DFT results

At the BLYP level, a Sn(110) slab (Fm$\bar{3}$m) (3.4 Å film) (remark: doubtful) shows a density of states within about 0.2 eV of the Fermi level of 0.663 states/eV per atom.
At the PBE+D3 level, Sn$_3$S$_4$Se$_2$ (P3m1) shows a volume of 24.5 Å³ per atom.
At the GLLB-SC level, a β-Si$_3$N$_4$(0001) slab (5.8 Å film) shows a calculated band gap of 4.83 eV. When bulk Si3N4 (amorphous) is measured, the band gap is 5.0 eV (approximate value).
At the r2SCAN level, the (11-20) surface of Ti2CS (P63/mmc) (4.7 Å film) shows a surface energy of 2.32 J/m².
According to r2SCAN, TaMoCN (P3m1) has a density of states within about 0.4 eV of the Fermi level of 0.302 states/eV per atom.
At the PBE level, a CoNi$_2$Si$_6$(11$\bar{2}$0) slab (P$\bar{3}$m1) (3.8 Å film) shows a mean distance to the nearest neighbour of 2.307 Å, a distance between the film's outermost nuclei of 2.102 Å and a shortest distance between two atoms of 2.287 Å.
According to r²SCANh, the neutral silicon vacancy (VSi) (site 2 of 3) in SiSn (P3m1) (24-atom cell) (remark: doubtful: the step to a band edge, which was taken from another method's bands, may not hold here) has a calculated gap between filled and empty levels of 0.000 eV.
At the LDA level, InGaSe$_2$ (R3m) (remark: doubtful: the gap is so narrow that the bands may be inverted) shows a hole mass (harmonic mean over directions) of 0.071 m_e.